DFT results

monoclinic HfO2, V_O-Nb_Hf, on the O site with 4 Hf neighbours at a mean 2.20 Å, net spin 1 μB at charge 0 and 2 μB at charge -1 by HSE06 (remark: the host also self-traps holes; such energies were too low in their lab check) → vertical emission energy if radiative (hole capture at charge -1) 3.81 eV, vertical photoionization energy (hole release from charge 0) 5.40 eV